## HfTa4Nb5 (space group P4/mmm), (101) slab, 12.9 Å slab
PBEsol results
density of states within about 0.2 eV of the Fermi level: 1.245 states/eV per atom

## Ta4PtNi, film, in (101) orientation,, roughly 8 Å in thickness, outermost Ni sites occupied by Pd
LDA results
density of states within about 0.2 eV of the Fermi level: 1.021 states/eV per atom

## PdNi2Si4 (space group R-3m), (10-11) slab, 12.6 Å slab
PBEsol results
density of states within about 0.2 eV of the Fermi level: 0.387 states/eV per atom

## MoPtPd (space group Imm2), (010) slab, 9.8 Å slab
HISS results
density of states within about 0.2 eV of the Fermi level: 0.507 states/eV per atom

## Sc6In2N (space group Fm-3m), (111) slab, 15.4 Å slab
r2SCAN results
density of states within about 0.2 eV of the Fermi level: 1.028 states/eV per atom

## TaVGe (space group Pnma), (010) slab, 3.4 Å slab
PBEsol results
density of states within about 0.2 eV of the Fermi level: 0.907 states/eV per atom

## Ga3NPSb (space group Imm2), (100) slab, 3.7 Å slab
r2SCAN results
density of states within about 0.2 eV of the Fermi level: 0.171 states/eV per atom

## YB2C (space group Pbam), (100) slab, 10.0 Å slab
r2SCAN results
density of states within about 0.2 eV of the Fermi level: 0.193 states/eV per atom